Computed values

HSE06 predicts that BaAu2Se2 [I41/amd] has a theoretical minimum direct energy gap of 2.36 eV, a ρ of 7.54 g/cm³ and an E_compound − E_competing phases of -46 meV per atom.